First-principles data

Crystal & Space group & Case & Theory & Remark & Result \\
\hline
Ba$_2$Pd$_3$Ga$_4$Sn intermetallic & C222 & - & OFR2 & - & density of states N(E) averaged over approximately E$_F$ ± 0.4 eV 0.534 states/eV per atom \\
NiMn intermetallic & P2/m & - & PBEsol & doubtful & density of states N(E) averaged over approximately E$_F$ ± 0.4 eV 1.275 states/eV per atom; spin polarization around the Fermi energy 2.00 %; largest atomic spin magnetic moment 2.305 μ_B \\
V$_6$Cr$_4$MoIn intermetallic & Immm & - & r2SCAN+rVV10 & - & density of states N(E) averaged over approximately E$_F$ ± 0.4 eV 0.828 states/eV per atom; mixing energy relative to V$_6$Cr$_5$In and V$_6$Mo$_5$In in the Immm structure 15.42 meV/atom \\
ordered Ge$_{1.5}$Si$_{5.5}$C & P1 & - & GFN1-xTB (tight binding) & - & density of states N(E) averaged over approximately E$_F$ ± 0.4 eV 0.127 states/eV per atom \\
SrCa$_3$Ag$_2$Pd$_2$ intermetallic & P$\bar{4}$m2 & - & r²SCAN & - & density of states N(E) averaged over approximately E$_F$ ± 0.4 eV 0.463 states/eV per atom \\
hafnium titanium nickel silicide (Hf$_2$TiNi$_4$Si$_4$) & Immm & - & HSEsol & - & density of states N(E) averaged over approximately E$_F$ ± 0.4 eV 0.242 states/eV per atom \\
Hf$_5$TiC$_3$N$_3$ & P3m1 & - & HISS & - & density of states N(E) averaged over approximately E$_F$ ± 0.4 eV 0.194 states/eV per atom \\
Al$_2$W$_5$ intermetallic & R$\bar{3}$m & - & HSE06 & - & density of states N(E) averaged over approximately E$_F$ ± 0.4 eV 0.513 states/eV per atom \\
VZnPt$_7$ intermetallic & Imm2 & - & r²SCAN & - & density of states N(E) averaged over approximately E$_F$ ± 0.4 eV 0.712 states/eV per atom; mixing energy relative to VZn$_8$ and VPt$_8$ in the I4/mmm structure -123.3 meV/atom \\
manganese nickel sulfide (MnNiS$_4$) & Imma & - & PBEsol & not the ground state & density of states N(E) averaged over approximately E$_F$ ± 0.4 eV 0.445 states/eV per atom; spin polarization around the Fermi energy -14.33 %; VRH shear modulus G 19.12 GPa; Young's modulus (Voigt–Reuss–Hill average) 50.32 GPa; largest atomic spin magnetic moment 2.507 μ_B; Poisson's ratio (Hill) 0.316 \\
Sc$_2$SbO$_2$ & I4/mmm & - & rev-vdW-DF2 & - & density of states N(E) averaged over approximately E$_F$ ± 0.4 eV 0.133 states/eV per atom \\
Ca2Pd2Si & Fdd2 & Hf substituting for Ca, 1 in 12 & r²SCAN & - & density of states N(E) averaged over approximately E$_F$ ± 0.4 eV 0.466 states/eV per atom \\
manganese aluminum boride (Mn$_3$Al$_2$B$_2$) & Cmmm & neutral Mn monovacancy (6-fold site), supercell size: 35 atoms & rMS-RPBEl & - & density of states N(E) averaged over approximately E$_F$ ± 0.4 eV 0.406 states/eV per atom; spin polarization around the Fermi energy -22.12 %; net spin magnetic moment per cell 9.895 μ_B; largest atomic spin magnetic moment 2.186 μ_B \\
barium platinum palladium bromide (Ba$_4$PtPdBr$_2$) & P2/m & neutral Br self-interstitial, supercell size: 32 atoms & PBEsol & - & density of states N(E) averaged over approximately E$_F$ ± 0.4 eV 0.486 states/eV per atom \\
hafnium tin antimonide (Hf$_2$SnSb$_3$) & P$\bar{4}$m2 & neutral Sb monovacancy (8-fold site), supercell size: 24 atoms & OFR2 & - & density of states N(E) averaged over approximately E$_F$ ± 0.4 eV 0.436 states/eV per atom \\
zinc gallium oxide (Zn$_3$GaO$_4$) & I$\bar{4}$2m & Al-for-Ga substitution, sublattice concentration 1/4 & HSE06 & - & density of states N(E) averaged over approximately E$_F$ ± 0.4 eV 0.089 states/eV per atom \\